compound; space group; system; theory; remark; result
Cu; Fm-3m; freestanding (111) thin film (t = 0.62 nm), 3-layer slab; r2SCAN; this method missed its lab check on elements' work functions; WF 4.78 eV
an adlayer of EtCp on Ir(211); -; 1.82 nm² cell; rev-vdW-DF2; -; "electron work function at a surface coverage of 0.5 nm⁻² 4.92 eV; adsorbate Bader charge, averaged over the adlayer, at 0.5 adsorbates/nm² -0.09 e; electron work function at a surface coverage of 1.1 nm⁻² 4.48 eV; adsorbate Bader charge, averaged over the adlayer, at 1.1 adsorbates/nm² -0.14 e; electron work function at a surface coverage of 1.6 nm⁻² 4.12 eV; adsorbate Bader charge, averaged over the adlayer, at 1.6 adsorbates/nm² -0.16 e"
epitaxial Ta strained to the in-plane lattice of W(100); -; 2 atomic layers thick; r2SCAN+rVV10; the slab's magnetism may be an artefact; "work function (WF) 4.28 eV; shortest interfacial bond length to substrate W 2.77 Å; mean Bader charge per first-layer atom 0.42 e; abs(ms) per atom in the topmost layer, Hirshfeld partitioning 0.01 Bohr magnetons; εd − EF (top layer) 0.65 eV"
CuAl2; I4/mcm; free-standing [100] NW (diameter 1 nm), 33-atom Al22Cu11 repeat unit; r2SCAN; "this method missed its lab check on elements' work functions; partly reconstructed from the ideal cut"; WF 4.50 eV